Calculated properties

Compound, Symmetry, Functional, Theoretical band gap [eV]
trigonal AlIn5N4As2, "P3m1, trigonal", HISS, 0.00